Calculated properties

1. bare GaAs(110), reaction Si2Cl6 → SiCl3* + SiCl3* (dissociative adsorption; SiCl3 = trichlorosilyl), 1.35 nm² cell: HSE06-D3(BJ)//r2SCAN+rVV10 (remark: not checked against measurements) energy of reaction, from isolated reactants to product -1.85 eV
2. the reaction CH3* → CH2* + H* on Ir(211) precovered with 8.2 CH3 per nm², 1.09 nm² cell: rev-vdW-DF2 (remark: not checked against measurements; the layer rearranges into a higher form than its reference, and a lower one may exist) reaction energy with each species adsorbed separately -0.12 eV
3. amorphous phase of Si2N2O, reaction Si-N + H2S → Si-SH + H-N of one molecule with one Si-N bond, at one 1.87 Å Si–N bond chosen for both a low-energy transition state and a low-energy product, with the attacked Si bonded to 1 O and 3 N and the leaving N bonded to 3 Si at 89° and 153° to the bond: r2SCAN on r2SCAN+rVV10 geometries (remark: the same calculation in r2SCAN+rVV10 missed its lab check on reaction energies; a learned potential made the glass) reaction energy ΔE referenced to the isolated molecule and the bare glass, negative if favorable -0.36 eV
4. N2H4(ads) → NH2NH(ads) + H(ads) on Ru(0001) at a Cl precoverage of 5.9 nm⁻², A = 1.02 nm²: optB88-vdW//rev-vdW-DF2 (remark: not checked against measurements) reaction energy with each species adsorbed separately 0.06 eV
5. the reaction Co(tmeda)Cl2* + B* → Co(tmeda)Cl* + BCl* on Co(0001), tmeda: tetramethylethylenediamine: r2SCAN+rVV10//rev-vdW-DF2 (remark: this method puts whole depositions too far uphill; a bond is so stretched that an adsorbate may be little more than its pieces; a pose with a barely broken bond is lower) reaction energy with each species adsorbed separately -0.03 eV
6. reaction Mo(cyclo[CCHCHCHCHCH])(C6H6)* → Mo(C6H6)* + cyclo[CCHCHCHCHCH]* on Mo/Si-terminated tetragonal MoSi2(110): rev-vdW-DF2 (remark: this method puts whole depositions too far uphill) reaction energy with each species adsorbed separately 0.03 eV
7. the reaction CH3OH* → CH2OH* + H* on Mo(110) precovered with 8.0 O per nm², 1.12 nm² cell: rev-vdW-DF2 (remark: not checked against measurements) reaction energy with each species adsorbed separately 0.03 eV
8. CH3OH* dissociation into CH3* and OH* on the Co/Si-terminated CoSi2(110) surface: RPBE//rev-vdW-DF2 (remark: not checked against measurements) reaction energy with each species adsorbed separately -1.16 eV